Within optB88-vdW//rev-vdW-DF2, CH₂C(CH)O/Ru(10-15) (remark: the same calculation in rev-vdW-DF2 missed its lab check) is found to have an energy of formation from CH₄(g), H₂O(g) and H₂(g) of 2.16 eV.

An O atom (bonded to 2 Ga and 1 Zn; 3.79 Å from the defect) at an O vacancy holding two H (charge +2; as one H on metal and a hydroxyl; the missing O was bonded to 2 In and 2 Zn; nearest metals In at 2.0 Å, In at 2.2 Å, Zn at 2.2 Å, Zn at 2.3 Å and Ga at 3.4 Å) in amorphous InGaZnO4 of low density (5.24 g/cm³) was studied in HSE06 on r2SCAN geometries (remark: such values missed their lab check; a learned potential made the glass), where its C_Q(¹⁷O) equals 4.88 MHz.

Within transition-state theory on rev-vdW-DF2//r2SCAN+rVV10, the reaction O-H* + HfCl4 → O-HfCl3* + HCl at a full inhibitor layer of butanoic acid (bound by nPrCOOH + OH* → C4H7O2* + H2O; 3.4 per nm²), less one molecule per cell, on amorphous SiO₂ with 4.1×10¹⁴ OH/cm² (1.45 nm² cell, gas at 10 Pa) (remark: not checked against measurements; an unconfirmed saddle; one patch of a glass that a learned potential made; the separated products may be too high; the slab has a lower form; with estimated vibrations) is found to have a log10(net TOF / s⁻¹) at 150 °C, without competing reactions of 2.9, a log10(net TOF / s⁻¹) at 250 °C, without competing reactions of 4.1 and a log10(net TOF / s⁻¹) at 350 °C, without competing reactions of 4.1.

The reaction Si-H* + Hf(MeCp)2Me(OMe) → Si-Hf(MeCp)2Me* + MeOH (Hf(MeCp)2Me(OMe) = methoxo(methyl)bis(methylcyclopentadienyl)hafnium) on Si(100) (2×1) reconstructed surface with every dimer atom capped by one H (1.18 nm² cell) was studied in optB88-vdW//r2SCAN+rVV10 (remark: not checked against measurements), where its energy change of reaction from isolated reactants to adsorbed products equals 0.53 eV, its E(separated products) − E(separated reactants) equals 0.74 eV and its product desorption energy equals 0.21 eV.

Within HSE06, the Li_{Hf} defect in monoclinic HfO₂ (net spin 1 μB at charge -2 and 0 μB at charge -3) (remark: one charge is never the lowest (negative U); such energies were too low in their lab check) is found to have an E_em for electron capture at q = -2 (vertical, if radiative) of 2.83 eV.

Within ωB97M-V/SMD//B3LYP-D4 with no outer waters, [Ge(OH)(H₂O)₃]⁺(aq) (seesaw, singlet) is found to have a Ge–OH Wiberg bond index of 0.82, a lowest Ge–OH2 Wiberg bond index of 0.24 and a largest Wiberg index between germanium and any aqua ligand of 0.38.

Within r2SCAN+rVV10, a freestanding Hf₀.₅Zr₀.₅O₂ membrane with (111) faces and 5 cation layers, derived from the polar oIII polymorph (Pca2_1) (polar axis c, Hf and Zr in alternate planes, with 1 × (3 O replaced by 2 N) on each face per 45 Å² cell) (remark: not checked against measurements) is found to have a mean bond length of N bound to 4 cations (inside the film) of 2.16 Å and a mean Bader charge of N bound to 4 cations (inside the film) of -1.67 e.

the product complex of the gas-phase reaction Si(CH3)3(N(CH3)2) + Si(OCH3)(OSiH3)3 → Si(CH3)3(OCH3) + Si(OSiH3)3(N(CH3)2) (singlet; second reactant: a molecular model of a methoxy group; surface modeled: silica) was studied in ωB97X-D3(BJ), where its silicon–nitrogen distance for the bond that the reaction forms equals 1.70 Å and its Mayer bond order of the new Si–N bond made by the reaction equals 1.18.

co-substituted layered hexagonal AlN (no buckling allowed) with Ca at a cation fraction of 4.17% and O at an anion fraction of 4.17% (stress-free, one quasi-random Al46Ca2N46O2 cell) was studied in r2SCAN+rVV10 (remark: not checked against measurements), where its lattice constant a equals 3.309 Å and its unit-cell dimension along the c axis equals 4.192 Å.

The reaction Si-O + H2O → Si-OH + H-O of one molecule with one Si-O bond in borosilicate glass with an atomic ratio B:Si = 4:15 (modeled as Si₃₀B₈O₇₂) (at one 1.63 Å bond picked for a low transition state and for a low product, with the attacked Si bonded to 4 O, and the leaving O to 1 B and 1 Si at an angle of 137° to the bond) was studied in transition-state theory on r2SCAN+rVV10 (remark: not checked against measurements; the glass is a bond-switching model; no tunnelling or back reaction), where its log10 prefactor (s⁻¹, incl. ZPE term, 900 °C) equals 11.9.

Within r²SCAN, the B_{Si}–F_{C} complex in 4H-SiC (4H polytype, charge +2, Cs symmetry, atom: the defect's F, with 3 Si as neighbours) is found to have an Einstein wavenumber ν̃_E in the stiffest direction with the remaining atoms held fixed of 296 cm^-1, a single-atom vibrational frequency along the axis of intermediate stiffness with all other atoms frozen of 238 cm^-1 and an Einstein wavenumber along the softest principal axis (all other atoms fixed) of 221 cm^-1.

P at the Ir/TiN coincidence phase boundary with (111) planes facing each other and N-terminated TiN (substituting for Ir 0.7 Å from the interface plane, one solute atom per 1.02 nm², matched at 16:13 surface cells, rotated by 13.9°, TiN strained by 0.8% and 0.8%) was studied in r²SCAN (remark: not checked against measurements; an idealized interface, with no sites tried inside the TiN; the solute relaxes over 1 Å off that site), where its segregation energy ΔE_seg from a bulk Ir substitutional site (negative if bound) equals -2.34 eV.

C in place of one Rh atom 4.5 Å below the stepped Rh(211) surface (C relaxes off the site) was studied in RPBE on rescaled rev-vdW-DF2 geometries (remark: the same calculation in rev-vdW-DF2 missed its lab check on pure metals), where its reaction energy for C substitution on the Rh site, consuming CH₄(g) and producing 2 H₂(g) and Rh(s) equals 3.56 eV.

the dissociation of Si₃H₈* into SiH₃SiH₂SiH₂* and H* on the Si-terminated C54 TiSi₂(111) surface precovered with 10.3 Cl atoms/nm² (1.36 nm² cell) was studied in RPBE//rev-vdW-DF2 (remark: the layer has a lower arrangement that the search missed; the surface itself rearranges; counts from the reactant's rearranged layer; the top may be too high, as its layer is in a higher form than the reactant's; may include a further rebuilding of the surface; it binds differently on the clean surface), where its ΔE_TS relative to the clean surface (gas-phase reference for both) equals 2.59 eV.

a short-circuited Au(111)/Hf₀.₅Zr₀.₅O₂(111)/Au(111) capacitor with the film in the ferroelectric Pca2_1 phase (6 cation planes thick, ordered alloy, fcc Au strained to fit the film, abrupt single-domain model, polarization counted from cubic fluorite, at the interface that the polarization points away from) was studied in r2SCAN+rVV10 (remark: not checked against measurements; the electrode is strained by up to 7.2%; an electrode reconstructed), where its number of contacts per unit area between film Hf and electrode Au atoms equals 2.2 per nm², its smallest interatomic separation between film-side Hf and electrode-side Au equals 3.44 Å and its mean contact distance between the film's hafnium and the electrode's gold atoms equals 3.44 Å.

RhSi growth on the Si-terminated (011) surface of MnP-type RhSi (lattice parameters b < a < c) by thermal ALD with Rh(CH₂CHCH₂)₃ first and SiH₃CH₃ second (doses: 10 Pa for 2 s then 100 Pa for 10 s, with 5 s purges) was studied in a mean-field microkinetic model on rev-vdW-DF2 (worse than guessing on published processes) (remark: this model missed its lab check; growth from the precursor alone may be false; the precursor already loosens a ligand as it lands; the model has no sink for the precursor's carbon, so any that stays limits growth; self-limited growth), where its net Rh deposition per ALD cycle at 300 °C equals 3.3 atoms/nm² and its net Si deposition per ALD cycle at 300 °C equals 4.4 atoms/nm².

Within r2SCAN+rVV10, a Rh monomer on Al(111) (including any reaction with the surface) (remark: this method missed its lab check; it reacts with the surface, and a lower structure may well be missing) is found to have a binding energy relative to the free atom (positive = bound) of 5.53 eV.

Within ωB97M-V/SMD//B3LYP-D4, the TS2 structure on the Si–O cleavage pathway of Si(OH)₂F-OSiH₃ (a molecular model of SiO₂) reacting with HF in water (3 further explicit waters, etchant at 1 mol/L, associative path; at this point: H transfer) is found to have a WBI(Si–O_leaving) of 0.45, an IAO charge on the central Si atom of 1.97 e and a leaving O atom charge (IAO) of -0.91 e.

Within RPBE, Cu(100)-supported Ti2 cluster (lowest form found, unreacted with the surface) (remark: the same calculation in r2SCAN+rVV10 missed its lab check) is found to have an energy gain per atom on clustering of isolated adatoms (positive if clustering is favorable) of 0.44 eV, a dissociation energy for loss of one atom as an isolated adatom of 0.87 eV, a formation energy per atom relative to the bulk metal of 1.30 eV and an average energy per atom needed to remove all atoms of the cluster from the surface to vacuum as free atoms of 3.52 eV.

Within r²SCAN, a Zn atom (with a share of the trapped electrons; neighbours O at 1.95, 1.98 and 2.10 Å; nearest metal Zn at 2.51 Å; 1.63 Å from the defect) at an O vacancy (charge 0; the missing O was bonded to 2 In and 2 Zn; nearest metals Zn at 1.6 Å, In at 2.0 Å, Zn at 2.2 Å, In at 2.6 Å and Zn at 2.7 Å) in amorphous In-Zn-O with In:Zn = 1:3 (remark: not checked against measurements; a learned potential made the glass; it may ionize in a larger cell; with the core hole its sign may differ) is found to have an initial-state Zn 1s core-level shift (CLS) from the mean Zn binding energy in the defect-free film of 0.84 eV and an initial-state contribution to the Zn 1s binding energy shift, referenced to the same atom with no defect present of 0.82 eV.

Within harmonic transition-state theory on r2SCAN+rVV10//rev-vdW-DF2, the surface step Ir(CH₂CHCH₂)₂* + O* → Ir(CH₂CHCH₂)(CH₂CCH₂)* + OH* on the (111) face of iridium (remark: the same calculation in rev-vdW-DF2 missed its lab check on barriers; the barrier may be far too high, as the path may not begin at the reactant's lowest pose) is found to have a log10 of the forward reaction rate per site in s⁻¹ at unit coverages and 200 °C of -2.3, a log10 of the forward reaction rate per site in s⁻¹ at unit coverages and 300 °C of 0.4, a log10 of the forward reaction rate per site in s⁻¹ at unit coverages and 400 °C of 2.4 and a base-10 logarithm of the per-site reverse rate constant in s⁻¹ at 300 °C and unit coverages of -0.2.

Within ωB97M-V/SMD//B3LYP-D4, Ga-P bond breaking by HF(aq) in GaP modeled as a GaCl₂(H₂O)-PH₂ cluster (3 further explicit waters, etchant at 1 mol/L, a path on which the metal first binds the new group) (remark: this method missed its lab check; in ωB97M-V/SMD it lies below a neighboring minimum, so is no barrier from that side; includes the metal's uptake of water; the metal may hold too few waters) is found to have a Gibbs energy ΔG of the Ga–P bond-breaking transition state TS3 at 25 °C referenced to infinitely separated reactants of -10.1 kJ mol⁻¹.

An O atom (neighbours Zn at 1.90 Å (which has 4 O), In at 2.09 Å (6 O), In at 2.15 Å (7 O)) in a-InGaZnO (In:Ga:Zn = 2:1:1) (defect-free, quenched sample 2, 1 eV broadening, energy scale calibrated to ZnO's measured peak) was studied in r2SCAN with half a core hole (remark: not checked against measurements; a learned potential made the glass), where its oxygen K-edge photoabsorption cross section at peak 1 of 4 equals 0.78 Mb, its absolute height of the 2nd of 4 peaks in the oxygen K-edge absorption spectrum equals 1.15 Mb, its oxygen K-edge X-ray absorption cross section at peak 3 of 4 equals 0.45 Mb and its σ_peak (O K-edge, peak 4 of 4) equals 0.40 Mb.

Within r2SCAN+rVV10 on rev-vdW-DF2 geometries, an ordered monolayer of the phosphonic acid C12H11O3P (R-PO(OH)2 → RPO3H* + ½ H2, R = biphenyl-4-yl) on adsorbate-free W(110) surface (4.04 molecules per nm², 2 per cell) (remark: not checked against measurements) is found to have an energy of reaction per attached molecule starting from the unfunctionalised substrate and the gas (negative if downhill) of -3.60 eV and a substrate work function before coating of 5.02 eV.